Simulation summary

At the r²SCAN level, AsCoPa (space group P3m1) shows a volume per atom of 17.7 A^3/atom.

According to BEEF-vdW, on RPBE's structures, the (10-14) surface of HfTiN2 (space group R-3m) has an O adsorption energy (BEEF-vdW) of -1.12 eV.